{"formula": "CH₃CH₂CH₂CH₂(ads) on Rh(100)", "xc": "r2SCAN+rVV10//rev-vdW-DF2", "remark": "the same calculation in rev-vdW-DF2 missed its lab check", "formation energy (against CH4(g) and H2(g)) [eV]": 1.97}
{"formula": "aluminum nitride AlN", "case": "Cr-on-Al substitution, charge +2, spin 1/2, about Cs symmetry, nucleus: Cr with 4 N at 1.79 to 1.81 Å, part of the defect and with the most spin", "xc": "DD-PBE0 on HSE06 geometries", "remark": "not checked against measurements", "quadrupole coupling eQVzz/h of ⁵³Cr [MHz]": -31.2}
{"formula": "substitutional Mg on the Ta site in amorphous Ta₅₀N₃₂O₁₈", "case": "averaged over the different sites", "xc": "PBEsol on r2SCAN geometries", "remark": "not checked against measurements; a learned potential made the glass; sites were chosen for an easy hop of the host's atom", "binding energy to a neighbouring Ta vacancy (positive if they attract) [eV]": 0.04, "activation energy of the vacancy hop relative to Ta's own (barrier difference less binding) [eV]": -1.12}
{"formula": "amorphous SiO2 with 2.1 OSiMe3 and 2.1 OH per nm²", "case": "Hf atom (bonded to 4 Cl, and to 2 O of the surface) of intact adsorbed HfCl4, coverage 0.69 per nm²", "xc": "r2SCAN ΔSCF on r2SCAN+rVV10 geometries", "remark": "its lab check passed, but had no case like this; one small patch, and a learned potential made the glass; the surface is metastable, as it has a lower form; its calibration, in a metal, may not carry over; less sure for a transition metal in a compound", "core-level Hf 4f7/2 binding energy (from the vacuum level of the adsorbate-free surface, calibrated to one measured line) [eV]": 22.16}
{"formula": "In-Ga-Zn oxide (amorphous, 3:2:1 metal atomic ratio)", "case": "Ga atom (bonded to 4 O; to 5 O without the defect; 2.42 Å from the defect) at an O vacancy (charge +2; the missing O was bonded to 3 In and 1 Ga; nearest metals In at 2.3 Å, In at 2.4 Å, Ga at 2.4 Å, In at 2.5 Å and Ga at 3.7 Å)", "xc": "LAK on r2SCAN geometries", "remark": "such values missed their lab check; a learned potential made the glass", "quadrupole coupling C_Q of ⁷¹Ga [MHz]": 17.5}
{"formula": "monoclinic HfO₂", "case": "Si–Si defect pair (Si_{Hf}–Si_{Hf}), total spin moment of 1 μB in the +1 charge state and 0 μB in the 0 charge state", "xc": "HISS", "remark": "such values missed their lab check", "effective phonon energy (charge +1, along the +1/0 configuration coordinate) [meV]": 29, "relaxation energy (charge 0, from the geometry of charge +1) [eV]": 2.00, "Huang Rhys factor (charge 0, from the geometry of charge +1)": 56, "effective phonon energy (charge 0, along the +1/0 configuration coordinate) [meV]": 33, "emission width at 0 K (electron capture at charge +1) [eV]": 0.68}
{"formula": "alpha-Al₂O₃", "case": "Co interstitial, charge 0, spin 1/2, about C1 symmetry, nucleus: O with 4 Al at 1.89 to 2.00 Å, 2.37 Å from the atom with the most spin", "xc": "DD-PBE0 on HSE06 geometries", "remark": "this charge is never the stable one", "isotropic ¹⁷O hyperfine coupling a [MHz]": -25.3, "axial ¹⁷O hyperfine coupling b (A∥ = a + 2b) [MHz]": -4.14, "quadrupole coupling eQVzz/h of ¹⁷O [MHz]": 1.72, "net spin on the atom (in its Voronoi cell) [electrons]": 0.022}
{"formula": "zinc tin oxide Zn₂SnO₄", "sg": "P4₁22", "case": "Se-on-O substitution, 8d site, nearest neighbors 3 Zn + 1 Sn, mean bond length 2.04 Å", "xc": "r2SCAN with HSE06 band edges", "remark": "such peaks were too low in GaN", "emission peak if radiative (electron capture at charge +1) [eV]": 1.15}